Calculated properties

| Crystal | Functional | Remark | Result |
|---|---|---|---|
| single Rh adatom at an A step (with a square microfacet) of Hf(0001) | transition-state theory on RPBE with PBEsol's prefactor | the same calculation in r2SCAN+rVV10 missed its lab check on barriers; the slab's magnetism may be an artefact; the prefactor is assumed, and may be tenfold off | step-down rate per path via exchange with a step-edge atom at 25 °C 0.00067 s⁻¹; step-down rate per path via exchange with a step-edge atom at 100 °C 0.95 s⁻¹; step-down rate per path via exchange with a step-edge atom at 250 °C 3700 s⁻¹; step-down rate per path via exchange with a step-edge atom at 400 °C 360000 s⁻¹ |
| single Co adatom at an A step (with a square microfacet) of Ru(0001) | transition-state theory on r2SCAN+rVV10 with PBEsol's prefactor | this method missed its lab check on barriers; the program warned about an electronic state; the slab's magnetism may be an artefact; the prefactor is assumed, and may be tenfold off | step-down rate per path via exchange with a step-edge atom at 25 °C 160 s⁻¹; step-down rate per path via exchange with a step-edge atom at 100 °C 19000 s⁻¹; step-down rate per path via exchange with a step-edge atom at 250 °C 4.5e+06 s⁻¹; step-down rate per path via exchange with a step-edge atom at 400 °C 9.2e+07 s⁻¹ |
| single Nb adatom at a close-packed step on vicinal V(110) | transition-state theory on PBEsol | the same calculation in r2SCAN+rVV10 missed its lab check on barriers; the prefactor is assumed, and may be tenfold off | step-down rate per path via exchange with a step-edge atom at 25 °C 1.8e+10 s⁻¹; step-down rate per path via exchange with a step-edge atom at 100 °C 4.6e+10 s⁻¹ |
| single Mo adatom at an A step (with a square microfacet) of Re(0001) | transition-state theory on PBEsol with r2SCAN+rVV10's prefactor | the same calculation in r2SCAN+rVV10 missed its lab check on barriers; the prefactor is assumed, and may be tenfold off | step-down rate per path via exchange with a step-edge atom at 25 °C 28 s⁻¹; step-down rate per path via exchange with a step-edge atom at 100 °C 4700 s⁻¹; step-down rate per path via exchange with a step-edge atom at 250 °C 1.6e+06 s⁻¹; step-down rate per path via exchange with a step-edge atom at 400 °C 4e+07 s⁻¹ |
| single In adatom at a close-packed step on vicinal Ag(100) | transition-state theory on RPBE with r2SCAN+rVV10's prefactor | the same calculation in r2SCAN+rVV10 missed its lab check on barriers; the prefactor is assumed, and may be tenfold off | step-down rate per path via exchange with a step-edge atom at 25 °C 2.7e+07 s⁻¹; step-down rate per path via exchange with a step-edge atom at 100 °C 2.6e+08 s⁻¹; step-down rate per path via exchange with a step-edge atom at 250 °C 3.5e+09 s⁻¹; step-down rate per path via exchange with a step-edge atom at 400 °C 1.5e+10 s⁻¹ |
| single Cu adatom at an A step (with a square microfacet) of Pd(111) | transition-state theory on r2SCAN+rVV10 with PBEsol's prefactor | this method missed its lab check on barriers; the slab's magnetism may be an artefact; the prefactor is assumed, and may be tenfold off | step-down rate per path via exchange with a step-edge atom at 25 °C 96000 s⁻¹; step-down rate per path via exchange with a step-edge atom at 100 °C 2.9e+06 s⁻¹; step-down rate per path via exchange with a step-edge atom at 250 °C 1.4e+08 s⁻¹; step-down rate per path via exchange with a step-edge atom at 400 °C 1.2e+09 s⁻¹ |
| single Zr adatom at a close-packed step on vicinal W(110) | transition-state theory on PBEsol with r2SCAN+rVV10's prefactor | the same calculation in r2SCAN+rVV10 missed its lab check on barriers; the prefactor is assumed, and may be tenfold off | step-down rate per path via exchange with a step-edge atom at 25 °C 7.1e-16 s⁻¹; step-down rate per path via exchange with a step-edge atom at 100 °C 2.3e-10 s⁻¹; step-down rate per path via exchange with a step-edge atom at 250 °C 0.00045 s⁻¹; step-down rate per path via exchange with a step-edge atom at 400 °C 1.4 s⁻¹ |
| a single Al adatom at a B step (with a triangular microfacet), with Ti in every second site of its edge, of Al(111) | transition-state theory on RPBE with PBEsol's prefactor | the same calculation in r2SCAN+rVV10 missed its lab check on barriers; the slab's magnetism may be an artefact; the added element's arrangement is assumed; the prefactor is assumed, and may be tenfold off; only a scale, as the barrier is under 3 kT | step-down rate per path via exchange with a step-edge atom at 25 °C 2.8e+12 s⁻¹; step-down rate per path via exchange with a step-edge atom at 100 °C 2.8e+12 s⁻¹; step-down rate per path via exchange with a step-edge atom at 250 °C 2.8e+12 s⁻¹; step-down rate per path via exchange with a step-edge atom at 400 °C 2.9e+12 s⁻¹ |
| single Nb adatom at a close-packed step of fcc Co(100) | transition-state theory on RPBE | the same calculation in r2SCAN+rVV10 missed its lab check on barriers; the adatom is metastable, as it's lower once it enters or rearranges the surface; the prefactor is assumed, and may be tenfold off | step-down rate per path via exchange with a step-edge atom at 25 °C 1700 s⁻¹; step-down rate per path via exchange with a step-edge atom at 100 °C 110000 s⁻¹; step-down rate per path via exchange with a step-edge atom at 250 °C 1.3e+07 s⁻¹; step-down rate per path via exchange with a step-edge atom at 400 °C 1.8e+08 s⁻¹ |
| a single Pd adatom at a B step (with a triangular microfacet) of Cu(111) | transition-state theory on RPBE with r2SCAN+rVV10's prefactor | the same calculation in r2SCAN+rVV10 missed its lab check on barriers; the prefactor is assumed, and may be tenfold off | step-down rate per path via exchange with a step-edge atom at 25 °C 1.7e+10 s⁻¹; step-down rate per path via exchange with a step-edge atom at 100 °C 4.4e+10 s⁻¹ |
| a single Sb adatom at a close-packed step of Rh(100) | transition-state theory on PBEsol | the same calculation in r2SCAN+rVV10 missed its lab check on barriers; the prefactor is assumed, and may be tenfold off | step-down rate per path via exchange with a step-edge atom at 25 °C 4.7e-14 s⁻¹; step-down rate per path via exchange with a step-edge atom at 100 °C 7.1e-09 s⁻¹; step-down rate per path via exchange with a step-edge atom at 250 °C 0.0057 s⁻¹; step-down rate per path via exchange with a step-edge atom at 400 °C 11 s⁻¹ |
| single Ag adatom at a close-packed step on vicinal Au(100) | transition-state theory on r2SCAN+rVV10 | this method missed its lab check on barriers; the prefactor is assumed, and may be tenfold off | step-down rate per path via exchange with a step-edge atom at 25 °C 850 s⁻¹; step-down rate per path via exchange with a step-edge atom at 100 °C 69000 s⁻¹; step-down rate per path via exchange with a step-edge atom at 250 °C 1e+07 s⁻¹; step-down rate per path via exchange with a step-edge atom at 400 °C 1.7e+08 s⁻¹ |
| single Ag adatom at an A step (with a square microfacet) of Ni(111) | transition-state theory on r2SCAN+rVV10 with RPBE's prefactor | this method missed its lab check on barriers; the prefactor is assumed, and may be tenfold off | step-down rate per path via exchange with a step-edge atom at 25 °C 0.11 s⁻¹; step-down rate per path via exchange with a step-edge atom at 100 °C 44 s⁻¹; step-down rate per path via exchange with a step-edge atom at 250 °C 41000 s⁻¹; step-down rate per path via exchange with a step-edge atom at 400 °C 1.8e+06 s⁻¹ |
| single In adatom at a close-packed step on vicinal Ta(110) | transition-state theory on r2SCAN+rVV10 with PBEsol's prefactor | this method missed its lab check on barriers; the program warned about an electronic state; the slab's magnetism may be an artefact; the prefactor is assumed, and may be tenfold off | step-down rate per path via exchange with a step-edge atom at 25 °C 2.2 s⁻¹; step-down rate per path via exchange with a step-edge atom at 100 °C 520 s⁻¹; step-down rate per path via exchange with a step-edge atom at 250 °C 260000 s⁻¹; step-down rate per path via exchange with a step-edge atom at 400 °C 8.1e+06 s⁻¹ |
| single Ti atom adsorbed at the B step edge (triangular microfacet) of Ir(111) | transition-state theory on RPBE with r2SCAN+rVV10's prefactor | the same calculation in r2SCAN+rVV10 missed its lab check on barriers; the prefactor is assumed, and may be tenfold off | step-down rate per path via exchange with a step-edge atom at 25 °C 10 s⁻¹; step-down rate per path via exchange with a step-edge atom at 100 °C 2100 s⁻¹; step-down rate per path via exchange with a step-edge atom at 250 °C 940000 s⁻¹; step-down rate per path via exchange with a step-edge atom at 400 °C 2.8e+07 s⁻¹ |